Compound	Symmetry	Theory	Result
triclinic C₆H₁₀N₈O₅	No. 2	r²SCAN+rVV10	effective mass of electrons at an angle of 13° to the crystallographic a axis 4.8 m_e; effective electron mass at 14° to the b* axis 9.1 m_e; electron effective mass me* at 3° from the (001) normal 45 m_e
triclinic Sr₂Te₂S₅	No. 2	r²SCAN+rVV10	conduction-band effective mass at 12° to the b direction 0.38 m_e; electron effective mass me* at 19° from the (001) normal 0.71 m_e; effective mass of electrons at an angle of 22° to the crystallographic a axis 3.8 m_e
monoclinic Zn₄(C₂O₄)(PO₄)₂·2H₂O	No. 14	r²SCAN+rVV10	me*[010] 3.2 m_e
rhombohedral K₃Tl₃GeBr₈	No. 166	r²SCAN+rVV10	electron mass m* in the basal (ab) plane 0.82 m_e; electron mass parallel to the c-axis 0.46 m_e
rhombohedral K₂AgIrBr₆	No. 148	r²SCAN+rVV10	electron mass m* in the basal (ab) plane 0.72 m_e; electron mass parallel to the c-axis 0.60 m_e
trigonal CsRb₃Os₂O₈	No. 164	r2SCAN meta-GGA	electron mass m* in the basal (ab) plane 11 m_e; electron mass parallel to the c-axis 23 m_e
monoclinic Mg₂Pd₃O₈	No. 12	r2SCAN meta-GGA	effective mass of electrons at an angle of 14° to [101] 0.89 m_e; me*[010] 1.5 m_e; effective mass of electrons at an angle of 21° to [10−1] 1.7 m_e
trigonal NaMg₂CoH₈	No. 164	r2SCAN meta-GGA	electron mass m* in the basal (ab) plane 0.59 m_e; electron mass parallel to the c-axis 1.3 m_e
monoclinic K₂Na₂ThO₄	No. 12	r2SCAN meta-GGA	effective electron mass at 12° to the a* axis 0.59 m_e; me*[010] 0.71 m_e; conduction-band effective mass at 12° from the c axis 0.73 m_e
trigonal CsCrSnCl₆	No. 149	r²SCAN+U+rVV10	electron mass m* in the basal (ab) plane 23 m_e; electron mass parallel to the c-axis 22 m_e
RbBiZn2Br8	R-3	r²SCAN+rVV10	electron mass m* in the basal (ab) plane 0.62 m_e; electron mass parallel to the c-axis 6.0 m_e
rhombohedral Bi₂MgZrO₆	No. 146	r2SCAN meta-GGA	electron mass m* in the basal (ab) plane 0.73 m_e; electron mass parallel to the c-axis 0.58 m_e